First-principles data

SnTlCaNa in No. 216 was studied in HSE06, where its theoretical band gap equals 0.36 eV.
NiAgBaF6 in No. 5 was studied in PBEsol, where its theoretical band gap equals 0.26 eV.
the W2VSi6 (001) surface in No. 21 (19.3 Å thin film) was studied in HISS, where its theoretical band gap equals 0.00 eV.
Cd3MgSeSTe2 in No. 8 was studied in HSE06, where its theoretical band gap equals 1.71 eV.
CuIrB in No. 43 was studied in r2SCAN, where its theoretical band gap equals 0.00 eV.
Within TASK, a (010) slab of InCaBr3 (approximately 14 Å thick, with Tl on the outermost In sites) is found to have a theoretical band gap of 4.10 eV.
Within HSE06, C54 TiGe2 in No. 70 is found to have a theoretical band gap of 0.00 eV. In experiments on it, the band gap is 0 eV (metallic, no gap).
Within HSE06, the Nb2TaSi2 (100) surface in No. 127 (6.7 Å thin film) is found to have a theoretical band gap of 0.00 eV.
Within PBEsol+D3, gamma′-GaSe in R-3m is found to have a theoretical band gap of 0.64 eV. When GaSe (layered) is measured, the band gap is 2.05 eV.
Within HSE06, the MoTaO4 (110) surface in No. 109 (4.9 Å thin film) is found to have a theoretical band gap of 0.00 eV.
Within HSE06, the Cu2SiSe3 (100) surface in No. 44 (11.7 Å thin film) is found to have a theoretical band gap of 1.03 eV.
The (001) surface of La3PSe2 in Immm (6.4 Å film) was studied in HSEsol, where its theoretical band gap equals 0.00 eV.